Calculated properties

| Crystal | Symmetry | Theory | Remark | Nb2TaAu2–Zr2TaAu2 mixing energy (I4/mmm endmembers as reference) [meV per atom] |
|---|---|---|---|---|
| ZrNbTaAu2 | Cmcm | vdW-DF3-opt1 | doubtful: it includes the strain energy of another functional's geometry | -7.437 |